First-principles data

Task: estimate the DFT-PBE result for tetragonal InHF2 (space group No. 123) (remark: doubtful).
Answer: lowest zone-centre optic mode frequency (negative when imaginary) 49.16 1/cm

Q: What does DFT-PBEsol give for cubic MgCr4O8 (space group No. 216) (spin-unpolarized) (remark: doubtful: it includes the strain energy of another functional's geometry)?
A: The total energy with respect to the ferromagnetically initialized calculation is 507.6 meV per Cr atom.

Task: estimate the DFT-PBEsol result for monoclinic In4GaAlP6 (space group No. 8) (+1.5% uniaxial deformation along [100]).
Answer: computed band gap 0.90 eV

Q: What does DFT-PBEsol give for TaNbMo2Al12 (space group Pmmm) (-3.6% uniaxial strain along [100], other dimensions held)?
A: The computed band gap is 0.00 eV.

Task: estimate the HSE06@PBE result for orthorhombic Mg3Se2S (space group No. 44).
Answer: computed band gap 3.54 eV

Task: estimate the DFT-HSE06 result for wurtzite SiGe (space group P63mc) (-3% uniaxial strain along [11-20]).
Answer: computed band gap 0.69 eV
Experiment gives Si0.5Ge0.5 (alloy, amorphous) an optical gap of 1.43 eV (film, hydrogenated a-Si,Ge:H, about 50 at.% Ge, magnetron sputtered, Tauc plot).

Q: What does DFT-PBE give for rhombohedral InF3 (space group No. 167)?
A: The static dielectric constant ε0 is 6.1.

Q: What does DFT-PBE give for HfZr3O8 (space group P-42m)?
A: The formation enthalpy is -3.42 eV/atom.